First-principles data

Pt4Au [R-3m, rhombohedral] was studied in r2SCAN meta-GGA, where its bare intraband plasma frequency ħω_p equals 6.80 eV, its smallest principal Drude plasma energy ħω_p equals 5.56 eV, its localized surface plasmon resonance quality factor −ε1/ε2 at 633 nm equals 0.92, its solar-weighted absorptance of an optically thick sample equals 22 %, its VLT (10 nm film) equals 19 % and its width of the photon-energy range with hyperbolic dispersion equals 0.00 eV.
Sc2Ru5B2As [P4/mbm, tetragonal] was studied in r2SCAN meta-GGA, where its mean atomic volume equals 13.0 A^3/atom.
Within r2SCAN+rVV10, Ba5PbI4 [I4/m] is found to have a ρλ along the worst axis of 40.5 ×10⁻¹⁶ Ω m².
Within r2SCAN meta-GGA, PaIrAl [P-62m, hexagonal] is found to have a reflectivity at 450 nm of 45 %, a reflectivity at 550 nm of 48 %, a reflectivity at 633 nm of 52 % and a reflectivity at 650 nm of 52 %.